Q: What does r2SCAN meta-GGA give for Au₄In₃Sn₂Sb in P3m1 (remark: metallic, and in good metals electrons carry most of the heat)?
A: The Pugh ratio (K/G) is 4.96, the vl is 3.08 km s⁻¹, the shear sound velocity is 1.23 km s⁻¹, the Debye-averaged speed of sound is 1.39 km s⁻¹, the Debye temperature TD is 144 K and the minimum phonon thermal conductivity is 0.37 W/m-K.

Q: What does r2SCAN meta-GGA give for Ba₉Nb₂O(CN₂)N₈ in P1̄?
A: The Pugh ratio (K/G) is 2.32, the vl is 4.13 km s⁻¹, the shear sound velocity is 2.16 km s⁻¹, the Debye-averaged speed of sound is 2.41 km s⁻¹, the Debye temperature TD is 262 K and the minimum phonon thermal conductivity is 0.63 W/m-K.

Q: What does r2SCAN meta-GGA give for YAgZnIn in F-43m (remark: metallic, and in good metals electrons carry most of the heat)?
A: The Pugh ratio (K/G) is 2.55, the vl is 3.98 km s⁻¹, the shear sound velocity is 2.02 km s⁻¹, the Debye-averaged speed of sound is 2.26 km s⁻¹, the Debye temperature TD is 247 K and the minimum phonon thermal conductivity is 0.60 W/m-K.

Task: estimate the r2SCAN+rVV10 result for Ca₂Bi₃ in Immm (remark: metallic, and in good metals electrons carry most of the heat).
Answer: Pugh ratio (K/G) 2.54, vl 2.98 km s⁻¹, shear sound velocity 1.51 km s⁻¹, Debye-averaged speed of sound 1.69 km s⁻¹, Debye temperature TD 159 K and minimum phonon thermal conductivity 0.33 W/m-K

Q: What does r2SCAN meta-GGA give for FeAl₆Si₂ in P6̄2m (remark: metallic, and in good metals electrons carry most of the heat)?
A: The Pugh ratio (K/G) is 1.59, the vl is 7.50 km s⁻¹, the shear sound velocity is 4.38 km s⁻¹, the Debye-averaged speed of sound is 4.86 km s⁻¹, the Debye temperature TD is 585 K and the minimum phonon thermal conductivity is 1.5 W/m-K.

Task: estimate the r2SCAN meta-GGA result for Sr₂TiO(AsO₄)₂ in Cc.
Answer: Pugh ratio (K/G) 2.00, vl 5.82 km s⁻¹, shear sound velocity 3.19 km s⁻¹, Debye-averaged speed of sound 3.55 km s⁻¹, Debye temperature TD 448 K and minimum phonon thermal conductivity 1.2 W/m-K

Task: estimate the r2SCAN meta-GGA result for Pt6InSn in P4/mmm (remark: metallic, and in good metals electrons carry most of the heat).
Answer: Pugh ratio (K/G) 3.02, vl 4.22 km s⁻¹, shear sound velocity 2.02 km s⁻¹, Debye-averaged speed of sound 2.27 km s⁻¹, Debye temperature TD 267 K and minimum phonon thermal conductivity 0.72 W/m-K

Task: estimate the r2SCAN meta-GGA result for Ba₂AgGa₃ in Fmmm (remark: metallic, and in good metals electrons carry most of the heat).
Answer: Pugh ratio (K/G) 2.00, vl 3.42 km s⁻¹, shear sound velocity 1.87 km s⁻¹, Debye-averaged speed of sound 2.09 km s⁻¹, Debye temperature TD 202 K and minimum phonon thermal conductivity 0.42 W/m-K

Task: estimate the r2SCAN meta-GGA result for Co₇Ni₂ in P3̄1m (remark: metallic, and in good metals electrons carry most of the heat).
Answer: Pugh ratio (K/G) 2.19, vl 6.18 km s⁻¹, shear sound velocity 3.29 km s⁻¹, Debye-averaged speed of sound 3.68 km s⁻¹, Debye temperature TD 497 K and minimum phonon thermal conductivity 1.5 W/m-K

Task: estimate the r2SCAN meta-GGA result for ScPd₅Zn₄ in P4/mmm (remark: metallic, and in good metals electrons carry most of the heat).
Answer: Pugh ratio (K/G) 4.47, vl 4.50 km s⁻¹, shear sound velocity 1.87 km s⁻¹, Debye-averaged speed of sound 2.11 km s⁻¹, Debye temperature TD 257 K and minimum phonon thermal conductivity 0.76 W/m-K

Q: What does r2SCAN meta-GGA give for KGaSi in P6̄m2?
A: The Pugh ratio (K/G) is 1.34, the vl is 5.12 km s⁻¹, the shear sound velocity is 3.13 km s⁻¹, the Debye-averaged speed of sound is 3.46 km s⁻¹, the Debye temperature TD is 343 K and the minimum phonon thermal conductivity is 0.70 W/m-K.

Q: What does r2SCAN meta-GGA give for Ba₆Pd₂PtAu in R3 (remark: metallic, and in good metals electrons carry most of the heat)?
A: The Pugh ratio (K/G) is 2.35, the vl is 2.49 km s⁻¹, the shear sound velocity is 1.30 km s⁻¹, the Debye-averaged speed of sound is 1.45 km s⁻¹, the Debye temperature TD is 126 K and the minimum phonon thermal conductivity is 0.24 W/m-K.

Task: estimate the r2SCAN meta-GGA result for ZrTi2Pd9 in P4/mmm (remark: metallic, and in good metals electrons carry most of the heat).
Answer: Pugh ratio (K/G) 2.17, vl 5.48 km s⁻¹, shear sound velocity 2.93 km s⁻¹, Debye-averaged speed of sound 3.27 km s⁻¹, Debye temperature TD 393 K and minimum phonon thermal conductivity 1.0 W/m-K

Q: What does r2SCAN meta-GGA give for TiRu₅Ga₄ in P4/mmm (remark: metallic, and in good metals electrons carry most of the heat)?
A: The Pugh ratio (K/G) is 2.12, the vl is 6.04 km s⁻¹, the shear sound velocity is 3.25 km s⁻¹, the Debye-averaged speed of sound is 3.63 km s⁻¹, the Debye temperature TD is 452 K and the minimum phonon thermal conductivity is 1.2 W/m-K.

Q: What does r2SCAN meta-GGA give for UTeO₆ in P2₁/c?
A: The Pugh ratio (K/G) is 0.74, the vl is 4.36 km s⁻¹, the shear sound velocity is 3.02 km s⁻¹, the Debye-averaged speed of sound is 3.29 km s⁻¹, the Debye temperature TD is 399 K and the minimum phonon thermal conductivity is 0.96 W/m-K.

Q: What does r2SCAN+rVV10 give for Fe₂Te in P3̄m1 (remark: metallic, and in good metals electrons carry most of the heat)?
A: The Pugh ratio (K/G) is 1.79, the vl is 3.23 km s⁻¹, the shear sound velocity is 1.83 km s⁻¹, the Debye-averaged speed of sound is 2.03 km s⁻¹, the Debye temperature TD is 227 K and the minimum phonon thermal conductivity is 0.54 W/m-K.